compound & space group & theory & birefringence Δn & refractive index \\
\hline
delafossite CuInO2 & - & HSE06, of the electrons alone, at long wavelengths & 0.171 & 2.084 \\
Ag2SiO3 & #19 & r²SCAN, of the electrons alone, at long wavelengths & 0.034 & 2.083 \\
SrBON & #14 & r²SCAN, of the electrons alone, at long wavelengths & 0.131 & 1.884 \\
Ga2SeS & Pnma & r²SCAN, of the electrons alone, at long wavelengths & 0.336 & 2.504 \\